| crystal | system | method | remark | result |
|---|---|---|---|---|
| La_Ti in the TiN(001)–m-ZrO2(010)–TiN(001) capacitor stack with 5.5 surplus O per nm² | in the electrode's outer plane at interface 1, at a site bonded to 5 N + 1 O, 9.2×10¹³ per cm² | HSE06 | one site in one model | qB(La), the net Bader charge 1.98 e |
| clean hexagonal La2O3(0001) surface | top La atom (originally bonded to 6 O) carrying 2 acac (the surface has 2 H on its O atoms), 1.20 nm² cell | r²SCAN+rVV10 | crowded by its periodic images | Bader atomic charge of La 2.17 e; total Bader charge of the ligands -1.70 e; Δz of the La atom (positive outward) 0.16 Å; minimum La-surface bond length 2.37 Å; number of remaining La–surface bonds 5 |
| (0001)-oriented LaF3 surface | top La atom (originally bonded to 9 F) carrying 3 Cl (the surface has 3 F fewer), 1.33 nm² cell | r²SCAN+rVV10 | - | Bader atomic charge of La 2.33 e; total Bader charge of the ligands -2.22 e; Δz of the La atom (positive outward) 0.02 Å; minimum La-surface bond length 2.42 Å; number of remaining La–surface bonds 6 |
| La_Ta in the TaN(001)/a-Al2O3/TaN(001) stack with 4.8 excess O per nm² | 0.8 Å from the electrode's outer plane at interface 1, at a site bonded to 5 N + 1 O, 8.0×10¹³ per cm² | HSE06 | one site in one model | qB(La), the net Bader charge 2.06 e |